DFT results

InGaP2 [P3m1] by GFN1-xTB (tight binding) => shear modulus (Hill average) 32.76 GPa, Young's modulus (Hill average) 85.18 GPa, elastic constant C11 115.4 GPa, elastic constant C12 49.44 GPa, elastic constant C13 40.97 GPa, elastic constant C33 147.9 GPa
AgCu$_3$Co$_2$Bi$_2$ [R3m] by MACE-MPA-0 (machine-learned potential) => shear modulus (Hill average) 18.19 GPa, Young's modulus (Hill average) 49.86 GPa, elastic constant C11 107.8 GPa, elastic constant C12 69.93 GPa, elastic constant C13 43.33 GPa, elastic constant C33 72.60 GPa
TiNbGeSi$_3$ [C2] by SevenNet-0 (machine-learned potential) => shear modulus (Hill average) 57.18 GPa, Young's modulus (Hill average) 151.0 GPa
SnSi7 [P-43m] by LDA => shear modulus (Hill average) 57.92 GPa, Young's modulus (Hill average) 142.4 GPa, elastic constant C11 146.6 GPa, elastic constant C12 58.18 GPa, elastic constant C44 69.38 GPa, Poisson's ratio (Hill average) 0.229
WNbGe$_2$Si$_2$ [Amm2] by PET-OMAD-S (machine-learned potential) => shear modulus (Hill average) 130.1 GPa, Young's modulus (Hill average) 312.9 GPa, Poisson's ratio (Hill average) 0.202, longitudinal speed of sound in a polycrystal 6.205 km/s, transverse speed of sound in a polycrystal 3.792 km/s, elastic Debye temperature 509.8 K
NaMnF3 [Pm-3m] by PET-OMat-S (machine-learned potential) => shear modulus (Hill average) 23.76 GPa, Young's modulus (Hill average) 63.45 GPa, highest zone-centre vibration of the computed cell 530.0 cm⁻¹, Poisson's ratio (Hill average) 0.335, longitudinal speed of sound in a polycrystal 5.636 km/s, transverse speed of sound in a polycrystal 2.807 km/s
Al3BAs4 [P-43m] by PET-OMat-S (machine-learned potential) => shear modulus (Hill average) 49.07 GPa, Young's modulus (Hill average) 121.2 GPa, elastic constant C11 123.9 GPa, elastic constant C12 52.28 GPa, elastic constant C44 60.60 GPa
LiPd [P-6m2] by SevenNet-l3i5 (machine-learned potential) => shear modulus (Hill average) 26.59 GPa, Young's modulus (Hill average) 71.51 GPa, elastic constant C11 136.9 GPa, elastic constant C12 81.76 GPa, elastic constant C13 37.76 GPa, elastic constant C33 115.9 GPa